Computed values

compound & space group & system & functional & density [g/cm³] & mean distance to the nearest neighbour [Å] & lattice constant a [Å] & lattice constant b [Å] & lattice constant c [Å] & mean distance from Ru to its 6 nearest neighbours [Å] \\
\hline
RuWO4 & Cmmm, orthorhombic & 1 + 1 superlattice & r2SCAN meta-GGA & 8.832 & 1.962 & 6.755 & 6.848 & 2.836 & 2.030 \\